Calculated properties

Q: What does MACE-MPA-0 (machine-learned potential) give for the (10-10) surface of K2Sb2HfS6 in P-3 (11.7 Å film)?
A: The surface energy is 0.28 J/m2.

Q: What does PBEsol give for the (110) surface of InCuRuCr in P4mm (film thickness 4.5 Å) (remark: not the ground state; doubtful: the cells may differ in a second way, such as a distortion that only some of them made, so their differences needn't come from the stated change)?
A: The surface energy is 1.33 J/m2.

Task: estimate the r²SCAN result for the (010) surface of lutetium(III) selenide (Lu$_2$Se$_3$) in Immm (film thickness 5.5 Å).
Answer: surface energy 0.41 J/m2

Q: What does PBE give for the (11-20) surface of CoNi2Si6 in P-3m1 (7.6 Å film)?
A: The surface energy is 1.32 J/m2.

Q: What does r²SCAN give for the (010) surface of Zr$_5$HfN$_6$ in C2/m (film thickness 9.6 Å) (remark: doubtful: it includes the strain energy of another functional's geometry)?
A: The surface energy is 2.70 J/m2.

Task: estimate the PBEsol result for the (11$\bar{2}$0) surface of AlBN$_2$ in P3m1 (film thickness 8.6 Å).
Answer: surface energy 1.11 J/m2

Q: What does PET-MAD-S 1.6 (machine-learned potential) give for the (11$\bar{2}$0) surface of ordered Sn$_{0.2}$Ge$_{0.8}$Se$_{0.2}$Te$_{0.8}$ in R3m (film thickness 4.2 Å)?
A: The surface energy is 0.22 J/m2.

Task: estimate the PBE result for the (100) surface of NiTiGe$_2$ in Pmn2$_1$ (film thickness 7.8 Å) (remark: doubtful: it includes the strain energy of another functional's geometry).
Answer: surface energy 0.99 J/m2

Measurements on MgO (phase not stated) find a surface energy of 1.2 J/m² (single crystal, 77 K, approximate mean effective surface energy to initiate cleavage, pre-cracked and tested at -196 C, double-cantilever beam cleavage).
Task: estimate the MS2 result for the (110) surface of B3 magnesium oxide (film thickness 6.5 Å) (remark: doubtful: it includes the strain energy of another functional's geometry).
Answer: surface energy 1.49 J/m2

Q: What does PBEsol give for the (11$\bar{2}$0) surface of ordered Mg$_{0.5}$Cd$_{0.5}$S in R3m (film thickness 4.1 Å)?
A: The surface energy is 0.45 J/m2.

Task: estimate the LDA result for the (11$\bar{2}$0) surface of CuCo in P$\bar{6}$m2 (film thickness 7.4 Å).
Answer: surface energy 2.90 J/m2

Measurements on Fe2O3 (R-3c) find a mean surface energy of 1.357 J/m².
Q: What does PBEsol give for the (0001) surface of ferric oxide (Fe$_2$O$_3$) in R$\bar{3}$c (film thickness 6.6 Å)?
A: The surface energy is 1.40 J/m2.

Task: estimate the PBEsol result for the (11$\bar{2}$0) surface of ZnLi$_2$Si$_3$ in P3m1 (film thickness 6.1 Å) (remark: doubtful: it includes the strain energy of another functional's geometry).
Answer: surface energy 1.00 J/m2

Q: What does PET-OMat-S (machine-learned potential) give for the (11$\bar{2}$0) surface of AlInNSb in P3m1 (film thickness 7.8 Å)?
A: The surface energy is 0.14 J/m2.

Task: estimate the PBEsol result for the (010) surface of Hf$_2$In$_2$O$_7$ in C2/m (film thickness 9.0 Å).
Answer: surface energy 0.89 J/m2

Task: estimate the r²SCAN result for the (110) surface of TaMgN$_2$ in P4/mmm (film thickness 4.4 Å).
Answer: surface energy 1.29 J/m2

Task: estimate the WC result for the (110) surface of ordered Sc$_{0.5}$In$_{0.5}$N in P4/mmm (film thickness 9.2 Å) (remark: doubtful: it includes the strain energy of another functional's geometry).
Answer: surface energy 1.08 J/m2

Task: estimate the r²SCAN+rVV10 result for the (001) surface of gold diantimonide (AuSb$_2$) in Pa$\bar{3}$ (film thickness 6.7 Å) (remark: doubtful: it includes the strain energy of another functional's geometry).
Answer: surface energy 0.62 J/m2

Task: estimate the PBEsol result for the (100) surface of SnSiO4 in P-421m (6.8 Å film) (remark: doubtful: it includes the strain energy of another functional's geometry).
Answer: surface energy 1.32 J/m2

Q: What does PET-OMAD-S (machine-learned potential) give for the (110) surface of tantalum diarsenide (TaAs$_2$) in C2/m (film thickness 6.2 Å)?
A: The surface energy is 1.50 J/m2.

Task: estimate the PBEsol result for the (110) surface of Cs2RbI3 in I4/mmm (15.1 Å film).
Answer: surface energy 0.07 J/m2

Task: estimate the r²SCAN result for the (11$\bar{2}$0) surface of ordered GaP$_{0.8}$As$_{0.2}$ in R3m (film thickness 3.9 Å) (remark: doubtful: it includes the strain energy of another functional's geometry).
Answer: surface energy 0.66 J/m2

Task: estimate the MACE-MPA-0 (machine-learned potential) result for the (010) surface of VTiO$_4$ in Pc (film thickness 13.7 Å).
Answer: surface energy 0.62 J/m2

Task: estimate the PBEsol result for the (11$\bar{2}$0) surface of NiCoGeSi$_3$ in R3m (film thickness 7.6 Å).
Answer: surface energy 1.55 J/m2

Task: estimate the PBEsol result for the (001) surface of MnP-type platinum monogermanide (film thickness 12.2 Å).
Answer: surface energy 1.39 J/m2

Task: estimate the r²SCAN result for the (001) surface of C54 TiSi2 in Fddd (12.7 Å film).
Answer: surface energy 2.02 J/m2

Task: estimate the SevenNet-l3i5 (machine-learned potential) result for the (001) surface of zinc tungstate (ZnWO$_4$) in P2/c (film thickness 5.0 Å).
Answer: surface energy 0.68 J/m2

Task: estimate the PBE+D3 result for the (001) surface of BaSeS3 in P21/m (13.6 Å film) (remark: doubtful: it includes the strain energy of another functional's geometry).
Answer: surface energy 0.28 J/m2

Task: estimate the PBEsol result for the (100) surface of chromium tantalate (CrTaO$_4$) in Pmn2$_1$ (film thickness 4.5 Å).
Answer: surface energy 1.56 J/m2

When Al2O3 (phase not stated) is measured, the mean surface energy is 0.905 J/m² (polycrystal).
Task: estimate the rigid-ion Morse (force field) result for the (010) surface of Rh2O3(II)-type alumina (film thickness 9.6 Å).
Answer: surface energy 3.15 J/m2

Task: estimate the PBE result for the (111) surface of L12 Ag$_3$Au (film thickness 4.8 Å).
Answer: surface energy 0.74 J/m2

Task: estimate the PBEsol result for the (11$\bar{2}$0) surface of MoZrN$_2$ in P$\bar{6}$m2 (film thickness 4.5 Å).
Answer: surface energy 1.89 J/m2